| crystal | system | functional | remark | distance from C to the nearest host atom [Å] | coordination number of C |
|---|---|---|---|---|---|
| added carbon atom in amorphous Ti42Si8N50 | mean over cells, at the most stable site | r²SCAN | a learned potential made the glass | 1.87 | 5.3 |